Simulation summary

4H-SiC, Al(Si)-B(Si) pair, 4H polytype, charge -1, spin 1/2, on the hexagonal site of Si and the quasi-cubic site of Si, about Cs symmetry, nucleus: C with 4 Si at 1.88 to 1.89 Å, 2.95 Å from the atom with the most spin; r²SCAN on HSE06 geometries (remark: in a test radical the isotropic part was over 25% off the all-electron value); isotropic HFCC for ¹³C: 15.4 MHz; axial component b of the carbon-13 hyperfine tensor (A∥ = a + 2b): 4.21 MHz
gaseous GaF(OH)2, name: fluorodihydroxogallium; G0W0@ωB97X-D3(BJ)//ωB97X-D3(BJ) (remark: not checked against measurements); electron binding energy of occupied level 8, numbered downward from the highest with degenerate levels taken together: 18.3 eV; electron binding energy of occupied level 9, numbered downward from the highest with degenerate levels taken together: 27.6 eV; electron binding energy of occupied level 10, numbered downward from the highest with degenerate levels taken together: 28.0 eV; electron binding energy of occupied level 11, numbered downward from the highest with degenerate levels taken together: 31.5 eV; electron binding energy of occupied level 12, numbered downward from the highest with degenerate levels taken together: 35.8 eV
amorphous In-Ga-Zn oxide (In:Ga:Zn = 3:1:1), O atom (bonded to 1 Ga and 2 Zn; 3.15 Å from the defect) at an O vacancy holding one H (charge -1; as H on metal; the missing O was bonded to 2 In and 2 Zn; nearest metals Zn at 1.8 Å, Zn at 1.9 Å, In at 2.1 Å, In at 2.6 Å and Zn at 3.7 Å); DFT (r2SCAN) (remark: such values missed their lab check; a learned potential made the glass; it may ionize in a larger cell; metals trap two of the electrons, and in HSE06 such forms are almost never as stable as charge +1); C_Q (e²qQ/h) of ¹⁷O: 5.26 MHz; asymmetry ηQ of the quadrupole coupling tensor: 0.62
hydroxylated α-cristobalite SiO2(101) (single silanols, 4.9 OH/nm²), band of the O-H stretch of weakly hydrogen-bonded OH bonded to Si and Zn (one mode per cell) at the reacting site before the step Zn-O-H* + Hf(NMe2)4 → Zn-O-Hf(NMe2)3* + HNMe2 (earlier: ZnMe2 binds at O-H and loses Me as CH4, then H2O replaces the grafted group's Me with OH, releasing CH4), 1.6 nm² cell; DFT-PBEsol; ⟨d⟩ of the stretching bonds: 0.985 Å